## wurtzite gallium mononitride, Mn–Sn complex (Mn_Ga–Sn_Ga), charge +1, spin 2, about C1 symmetry, nucleus: Ga with 4 N at 1.94 to 1.96 Å, 3.16 Å from the atom with the most spin
HSE results
remark: the isotropic part lacks core polarization
principal ⁶⁹Ga hyperfine value (smallest in size): 15.1 MHz
principal ⁶⁹Ga hyperfine value (middle in size): 15.6 MHz
principal ⁶⁹Ga hyperfine value (largest in size): 18.9 MHz